| formula | case | functional | remark | change in the ferromagnetic slab's spin moment on coating [μB per molecule] |
|---|---|---|---|---|
| bare Ni(111) | ordered monolayer of the thiol C8H18S (R-SH → RS* + ½ H2, R = octyl), 5.5 molecules per nm², 2 per cell | optB88-vdW on rev-vdW-DF2 geometries | not checked against measurements; uncertain by about 0.2 μB | -0.3 |